First-principles data

Task: estimate the r2SCAN+rVV10 result for cesium scandium protactinium selenide (Cs3Sc3PaSe8) (space group R-3m).
Answer: electrons per atom (filled shells, Se 4p) 4.8 and band centre from the valence band top (filled shells, Se 4p) -3.20 eV

Task: estimate the r2SCAN+rVV10 result for ordered Ba3PdI1.5Br0.5 (space group C2/m).
Answer: electrons per atom (filled shells, Br 4p) 5.8 and band centre from the Fermi level (filled shells, Br 4p) -6.12 eV